DFT results

| formula | space group | theory | formation energy from the elements [eV atom⁻¹] |
|---|---|---|---|
| (SCl2)(SCl3)2(SO4) | C2, #5 | PBE+D3 | -0.5 |
| GdLu2Co6 | P-1, #2 | DFT (r2SCAN) | -0.2 |
| ZrNbP | P63mc, #186 | DFT (r2SCAN) | -0.7 |
| RbKCu2F6 | P4/m, #83 | DFT (r2SCAN) | -2.4 |